TiS [P63/mmc], (10-10)-oriented surface, 5.6 Å film; PBEsol (remark: doubtful: it includes the strain energy of another functional's geometry); specific surface energy 1.2 J m-2
CuO [P42/mmc], (101) surface, 5.1 Å film; PBE; specific surface energy 0.5 J m-2